crystal; symmetry; case; theory; average in-plane true stress at 0.8% biaxial strain [GPa]; average in-plane true stress at 2% biaxial strain [GPa]; average in-plane true stress at 4% biaxial strain [GPa]; average in-plane true stress at 6% biaxial strain [GPa]; average in-plane true stress at 8% biaxial strain [GPa]; average in-plane true stress at 10% biaxial strain [GPa]
hexagonal WC (tungsten carbide); No. 187; WC-type, equibiaxial tensile strain in the (101̄0) plane, relaxed along the plane normal; r2SCAN; 7.18; 17.2; 31.9; 43.8; 53.5; 60.8